W₈O₂₃(O₂) in P1 by DFT (r2SCAN) → magnetic moment 0.00 μB/atom
niobium nitride NbN in Pm3̄m by DFT (r2SCAN) → magnetic moment 0.00 μB/atom
titanium sulfide Ti₃S₄ in C2/m by DFT (r2SCAN) → density 3.75 g/cm³, energy above competing phases 35 meV/atom, cohesive energy 5.32 eV/atom, states at Fermi level 0.54 per eV per atom [experimental value: density = 3.798 g/cm³ (monoclinic superstructure of NiAs type, powder, pycnometry)]
lutetium copper oxide LuCuO₂ in R3̄m by r2SCAN, over all directions → electron effective mass 0.70 m_e
Ti8Mo3Ge4C9 in R-3m by DFT-PBEsol → formation energy -0.63 eV/atom
ilmenite-type MnSnO₃, element: Mn by PBEsol+U+V (U and V by linear response) → largest moment of an atom by PBEsol+U+V 4.21 μB
TiCoP in Pnma, (210) surface, slab: large by RPBE → adsorption energy of C by RPBE 2.26 eV, adsorption energy of O by RPBE -0.71 eV, adsorption energy of C less that of O by RPBE 2.97 eV
trigonal Te(202̄1) surface by r2SCAN+rVV10 → surface energy 0.35 J/m2
ruthenium niobium oxide Ru₃Nb₅O₁₆ in P4̄2₁m, neutral V(O) center by DFT (r2SCAN) → change of the net moment by a vacancy 0.26 μB
TeO₃ in Im3̄ by DFT (r2SCAN) → density 6.06 g/cm³, energy above competing phases 41 meV/atom, cohesive energy 3.59 eV/atom [experimental value: TeO3 (R-3c): density = 5.08 g/cm³ (288 to 298 K)]
HgGa₂SnAsP₃ in Cm by r2SCAN+rVV10 → volume 23.1 Å³/atom
cobalt nickel silicide CoNi₃Si₄ in R3 by DFT (r2SCAN) → volume 10.9 Å³/atom
Ta₁₅VW₁₆O₈₇Se in R3m by r2SCAN+rVV10 → magnetic moment 0.00 μB/atom
calcium cadmium oxide Ca₃CdO₄ in Cmmm by r2SCAN+rVV10 → volume 13.4 Å³/atom
platinum bismuth antimonide Pt₄Bi₃Sb₅ in P1 by DFT (r2SCAN) → volume 24.0 Å³/atom
Ba4Pt4In in Immm by a learned potential, on a structure that the potential relaxed and DFT didn't → volume by a learned potential, on a structure that it relaxed and DFT didn't 28.55 Å³ per atom, formation energy by a learned potential, on a structure that it relaxed and DFT didn't -0.653 eV per atom, energy above rivals by a learned potential, on a structure that it relaxed and DFT didn't 71 meV per atom
protactinium uranium tantalum carbide Pa₂UTa₃C₆ in P6₃/mcm by DFT (r2SCAN) → density 13.74 g/cm³, energy above competing phases 48 meV/atom, cohesive energy 7.95 eV/atom, states at Fermi level 0.17 per eV per atom
Al₂CS in I4̄2d by DFT (r2SCAN) → magnetic moment 0.00 μB/atom
nickel copper silicide Ni₂CuSi in I4/mmm by DFT-PBEsol → bulk modulus 220 GPa
cerium bismuth oxide Ce₂₀BiO₄₂ in P3̄ by DFT (r2SCAN) → shear modulus 76 GPa, Young's modulus 201 GPa
hexagonal Dy₂O₃(0001) surface by r2SCAN+rVV10 (remark: about 0.6 eV less on a face of like energy; 4f levels left out) → semilocal electron affinity 1.85 eV, semilocal ionisation energy 6.53 eV
intermetallic La₄Ni₃ in I4̄3d, face: (1 0 0) by PBEsol, with faces that a learned potential relaxed and DFT didn't → formation energy of a 5 nm particle, from slabs that a learned potential relaxed and DFT didn't -0.026 eV per atom
PbMgTeO6 in P321 by DFT (r2SCAN) → formation energy -1.52 eV/atom
NaLi₄Mg₄Zn₆Al₅Te₂₀ in I4̄ by hybrid DFT (HSE06) → computed band gap with spin-orbit coupling 2.44 eV